Computed values

formula	case	theory	remark	result
O3* → O2* + O* on Ir(211) at an hfac precoverage of 1.6 nm⁻²	1.82 nm² cell, hfac: hexafluoroacetylacetonate	rev-vdW-DF2	this method missed its lab check on clean surfaces' barriers; a stray imaginary mode, so a lower structure may lie near; no saddle was found on the path	energy of the proposed path's top above the separately adsorbed products 2.96 eV; energy of the proposed path's top relative to the gas-phase reactant -3.55 eV
MoCl5* → MoCl4* + Cl* on Mo(321) with 7.2 × 10¹⁴ Cl atoms/cm² present beforehand	in-plane cell area 1.11 nm²	optB88-vdW//rev-vdW-DF2	the same calculation in rev-vdW-DF2 missed its lab check on clean surfaces' barriers; the layer rearranges into a higher form than its reference, and a lower one may exist; an adsorbed state may be short-lived; it may split as it lands; the barrier may be too high, as the path starts above the reactants' lowest state; no saddle was found on the path	energy of the proposed path's top above the separately adsorbed products 2.12 eV
cleavage of Si3H8* into SiH3SiHSiH3* and H* on the (111) face of Ni/Si-terminated NiSi predosed with 0.6 iPr-dad per square nanometre	1.54 nm² cell, iPr-dad: 1,4-diisopropyl-1,4-diazabutadiene	rev-vdW-DF2	this method missed its lab check on clean surfaces' barriers; getting through the layer probably has a higher barrier; no saddle, as the path falls straight to the products; the top lies below the separated reactants or products	energy of the proposed path's top above the separately adsorbed products 1.28 eV; energy of the proposed path's top relative to the gas-phase reactant -0.70 eV